Calculated properties

| crystal | space group | case | theory | remark | result |
|---|---|---|---|---|---|
| Si at the Cu/β-Si3N4 coincidence phase boundary, (111) plane of Cu against (0001) plane of β-Si3N4 | - | interfacial solute density of one atom per 0.50 nm², 9:1 surface cells in coincidence at 0°, Si3N4 side strained by -0.3% and -0.3% | r2SCAN | this method missed its lab check; an idealized interface, with no sites tried inside the Si3N4; the fracture surfaces are metastable; the conductor would break within itself first; includes a transfer of charge that parted faces wouldn't have | Rice-Wang change in the work of separation per solute atom (negative if embrittling) (solute on the Si3N4 fracture surface) -0.26 eV; change in the work of separation per area (solute on the Si3N4 fracture surface) -0.08 J/m² |
| a-In–Ga–Zn–O with cation ratio In:Ga:Zn = 3:1:1 | - | In atom (bonded to 5 O; 3.00 Å from the defect) at interstitial H (charge -1; as a hydroxyl; nearest metals Zn at 2.4 Å, Zn at 2.7 Å, In at 2.7 Å, In at 2.9 Å and In at 2.9 Å) | r2SCAN | not checked against measurements; a learned potential made the glass; metals trap two of the electrons, and in HSE06 such forms are almost never as stable as charge +1; includes a lasting rearrangement of the glass; without the cell's charged background, about 0.2 eV higher per unit of positive charge; with the core hole its sign may differ | initial-state In 1s binding-energy shift (relative to its element's mean in the defect-free film) 0.00 eV; initial-state In 1s binding-energy shift (relative to the same atom without the defect) 0.10 eV |
| (101) facet of SiO2 in the α-cristobalite phase capped with 4.9 F per nm² | - | N atom (bonded to 2 H and N, and to Si of the surface) of intact adsorbed N2H4, adsorbate coverage of 0.61 per nm² | PBEsol ΔSCF on r2SCAN+rVV10 geometries | its lab check passed, but had no case like this | core-level N 1s binding energy (from the vacuum level of the adsorbate-free surface, calibrated to one measured line) 407.99 eV |
| tantalum nitride | P-62m, No. 189 | Ar_i migration, on the way Ar takes a site of N and pushes that atom out, at the highest saddle for diffusion along [001], Ar next to 4 Ta and 2 N, host Ta/N displaced off the lattice sites | r2SCAN | - | vibrational energy ħω of Ar in the fixed host (lowest of three modes) 23 meV; vibrational energy ħω of Ar in the fixed host (middle of three modes) 25 meV; vibrational energy ħω of Ar in the fixed host (highest of three modes) 61 meV |
| rutile SnO2 | P42/mnm | Ca on Sn's site, charge 0, spin 1, about C2v symmetry, nucleus: Sn with 6 O at 2.04 to 2.07 Å, 4.73 Å from the atom with the most spin, mean of 4 alike | HSE06 | the isotropic part lacks core polarization | isotropic ¹¹⁹Sn hyperfine coupling a 7.99 MHz; axial ¹¹⁹Sn hyperfine coupling b (A∥ = a + 2b) -0.50 MHz |
| shorted MIM structure with rhodium-terminated RhAl(001) plates and a (001)-oriented P4mm PbZr0.5Ti0.5O3 insulator | - | 16 cation planes thick, ending in (Zr,Ti)O2 below and PbO above, ordered alloy, CsCl-type RhAl strained to fit the film, abrupt single-domain model, polarized away from the top interface | TASK on r2SCAN+rVV10 geometries | the same calculation in HSE06 missed its lab check; the electrode is strained by up to 5.2%; a band edge is near the Fermi level in r2SCAN+rVV10, so carriers may spill into the film | electron barrier (interface that the polarization points away from) 1.85 eV; electron barrier (interface that the polarization points toward) 0.12 eV; hole barrier (interface that the polarization points away from) 1.58 eV; hole barrier (interface that the polarization points toward) 3.31 eV |
| O-site C with added H close to the a-Al2O3/a-In3GaZn2O8 interface | - | 2.3 Å from interface 1 on the amorphous In3GaZn2O8 side | TASK | one site in one model; a metastable level in HSE06; the glass itself may hold the carrier; the same calculation in HSE06 missed its lab check | transition level above valence band of amorphous In3GaZn2O8 (0/-1) 1.43 eV |
| gaseous GaCl2(NiPr2) | - | name: dichloro(diisopropylamido)gallium | ωB97M-V//ωB97X-D3(BJ) | - | N 2p share of the orbital emptied by vertical ionization 70 %; C 2p share of the orbital emptied by vertical ionization 15 %; Ga 4p share of the orbital emptied by vertical ionization 5 %; root-mean-square radius of the orbital emptied by vertical ionization 1.7 Å |
| MoOCl3* → MoCl3* + O* on Mo(110) precovered with 14.3 Al/nm² | - | periodic surface cell of 1.12 square nanometres | harmonic transition-state theory on r2SCAN+rVV10//rev-vdW-DF2 | the same calculation in rev-vdW-DF2 missed its lab check on clean surfaces' barriers; it may split as it lands; may be too fast, as any rise to the separated fragments isn't counted; further bonds break past the saddle | log10 of the forward rate constant in s⁻¹ (200 °C) 10.5; log10 of the forward rate constant in s⁻¹ (300 °C) 10.9; log10 of the forward rate constant in s⁻¹ (400 °C) 11.2 |
| amorphous In-Ga-Zn oxide (In:Ga:Zn = 2:1:2) | - | O atom (neighbours Zn at 2.09 Å (which has 4 O), In at 2.22 Å (5 O), In at 2.23 Å (5 O), In at 2.34 Å (7 O)), defect-free, quenched sample 5, 1 eV broadening, energy scale calibrated to ZnO's measured peak | r2SCAN with a full core hole | not checked against measurements; a learned potential made the glass | peak cross-section of the O K-edge absorption (1st of 3 peaks) 1.28 Mb; peak cross-section of the O K-edge absorption (2nd of 3 peaks) 0.67 Mb; peak cross-section of the O K-edge absorption (3rd of 3 peaks) 0.57 Mb |
| Ru2Al3 | I4/mmm | Ta migration by the vacancy mechanism, on Al's site, paired with a vacancy of Al | r2SCAN | - | Bader charge of Ta (in the lowest state) 1.35 e; magnetic moment of Ta (in the lowest state) 0 μB; relaxation volume (in the lowest state) -1.5 Å³; shortest Ta-Ru distance (in the lowest state) 2.61 Å; shortest Ta-Al distance (in the lowest state) 2.91 Å |
| insertion WBr5(g) + SiCl2(g) → W(SiBrCl2)Br4(g) | - | - | r2SCAN-D4//ωB97X-D3(BJ) | the same calculation in ωB97M-V missed its lab check on transition metals' reaction enthalpies; strong spin-orbit coupling is left out; the bond is only partly broken in the product | reaction enthalpy at 298 K -160.6 kJ/mol |
| a-In-Ga-O (cation ratio In:Ga = 1:5) | - | In atom (bonded to 5 O; 3.15 Å from the defect) at interstitial H (charge -1; as a hydroxyl; nearest metals Ga at 2.4 Å, In at 2.6 Å, Ga at 2.6 Å, Ga at 2.9 Å and In at 3.2 Å) | r2SCAN | not checked against measurements; a learned potential made the glass; metals trap two of the electrons, and in HSE06 such forms are almost never as stable as charge +1; includes a lasting rearrangement of the glass; without the cell's charged background, about 0.2 eV higher per unit of positive charge; with the core hole its sign may differ | initial-state In 1s binding-energy shift (relative to its element's mean in the defect-free film) -0.07 eV; initial-state In 1s binding-energy shift (relative to the same atom without the defect) 0.21 eV |
| amorphous InGaZnO4 surface carrying 6.9 × 10¹⁴ OH/cm² | - | band of the rock of CH3 bonded to C (the 2nd highest in wavenumber of 3 such; 2 modes per cell) at the reacting site before the step O-SiH2(NHtBu)* + H2O → O-SiH2(OH)* + tBuNH2 (earlier: SiH2(NHtBu)2 binds at O-H and loses NHtBu as tBuNH2), slab model with a cell area of 1.2 nm² | PBEsol | not checked against measurements; one small patch, and a learned potential made the glass | infrared intensity (per cell, field normal to the surface) 1.5 km/mol |
| a-In-Ga-O (cation ratio In:Ga = 1:2) | - | In atom (bonded to 6 O; to 5 O without the defect; 2.45 Å from the defect) at interstitial H (charge +1; as a hydroxyl; nearest metals Ga at 2.3 Å, Ga at 2.4 Å, In at 2.5 Å, Ga at 3.0 Å and In at 3.0 Å) | r2SCAN | not checked against measurements; a learned potential made the glass; without the cell's charged background, about 0.2 eV higher per unit of positive charge; with the core hole its sign may differ | initial-state In 1s binding-energy shift (relative to its element's mean in the defect-free film) 0.24 eV; initial-state In 1s binding-energy shift (relative to the same atom without the defect) 0.23 eV |
| clean Si(100)-p(2×2) with buckled dimers | - | one impact of a neutral 25 eV C atom, perpendicular impact, aimed 1.79 Å laterally from a surface Si at the very top and 0.84 Å from a deeper Si 1.4 Å beneath the top, 0 K slab, at the instant of greatest force on the projectile | r2SCAN molecular dynamics | one trajectory, not a mean | force on the projectile 59.7 eV/Å; distance from the projectile to the nearest Si atom 1.21 Å; depth of the projectile (below the host's highest atom, negative above it) 0.66 Å; kinetic energy of the projectile 15.45 eV |
| gaseous SeO2Cl | - | name: chlorodioxoselenium | binary-encounter-Bethe (BEB) theory on G0W0 levels//ωB97X-D3(BJ) | not checked against measurements | total electron-impact ionization cross section at 12 eV 0.0204 Å²; total electron-impact ionization cross section at 15 eV 0.796 Å²; total electron-impact ionization cross section at 20 eV 2.79 Å²; total electron-impact ionization cross section at 30 eV 5.82 Å²; total electron-impact ionization cross section at 50 eV 8.62 Å²; total electron-impact ionization cross section at 70 eV 9.41 Å² |
| CH3OH adsorbed on Ir(111) precovered with 1.9 (Cp) per nm² | - | 1.61 nm² cell | r2SCAN+rVV10//rev-vdW-DF2 | the same calculation in rev-vdW-DF2 missed its lab check on clean surfaces; the layer has a lower arrangement that the search missed | adsorption energy (negative if bound) -0.64 eV |
| ditantalum nitride | P-3m1, No. 164 | freestanding 2.45 nm thick membrane with (0001) surface orientation, made, 15-atomic-layer slab, Ta-terminated on both sides, unrelaxed spacing of 1.26 Å to the subsurface N layer | PBEsol + non-self-consistent spin-orbit coupling on rescaled r2SCAN geometries | - | density of states at the Fermi level 0.345 states/(eV atom) |
| interstitial hydrogen near the interface between HfSiO4 and Si(001) | - | 0.1 Å into the amorphous HfSiO4 from interface 2, the lower (001) face of Si against HfSiO4, bonded to 2 Si at charge +1, bonded to 1 Si at charge -1 | r2SCAN | one site in one model; a metastable level in HSE06; the same calculation in HSE06 missed its lab check | transition level above valence band of Si (+1/0) 0.49 eV; transition level above valence band of Si (0/-1) 0.45 eV |
| rock-salt magnesium oxide | - | Pd_i migration, path: the lowest for long-range travel, charge +2 | PBEsol | not checked against measurements | lowest principal value of the saddle's elastic dipole less the ground state's orientation average (positive if it expands the crystal) -6.3 eV; middle principal value of the saddle's elastic dipole less the ground state's orientation average (positive if it expands the crystal) 0.2 eV; highest principal value of the saddle's elastic dipole less the ground state's orientation average (positive if it expands the crystal) 4.5 eV |
| amorphous In-Ga-Zn oxide (In:Ga:Zn = 2:3:1) | - | Ga atom (with a share of the trapped electrons; neighbours O at 1.81, 1.91 and 1.95 Å; nearest metal In at 2.57 Å; 3.46 Å from the defect) at interstitial H (charge -1; as a hydroxyl; nearest metals Ga at 2.3 Å, Zn at 2.5 Å, Zn at 2.8 Å, Ga at 2.9 Å and In at 2.9 Å) | LAK on r2SCAN geometries | such values missed their lab check; a learned potential made the glass; it may ionize in a larger cell; metals trap two of the electrons, and in HSE06 such forms are almost never as stable as charge +1 | quadrupole coupling C_Q of ⁷¹Ga -27.4 MHz; field-gradient asymmetry η 0.85 |
| a Si vacancy near the interface of SiO2 on Si0.5Ge0.5(001) strained to Si | - | 4.9 Å into the Si0.5Ge0.5 from interface 1, at a site bonded to 2 Ge + 2 Si | TASK | one site in one model; one charge is only metastable; the defect moves or rebonds away from this site; a nearby site is lower; a lower state of another sort isn't counted; the same calculation in HSE06 missed its lab check | transition level above valence band of Si0.5Ge0.5 (-2/-3) 0.94 eV |
| clean anatase-TiO2(101) slab | - | C atom (in CH3Al; bonded to 3 H and Al) of the adsorbed product of the step AlMe2* → AlMe* + Me* (earlier: AlMe3 monomer dissociates at its bond to Me), adsorbate coverage of 0.86 per nm² | r2SCAN+rVV10 | the product may have lower forms | shortest bond length C-H 1.09 Å; longest bond length C-H 1.10 Å; bond length C-Al 1.95 Å; height above the adsorbate-free surface's top heavy atom 2.0 Å |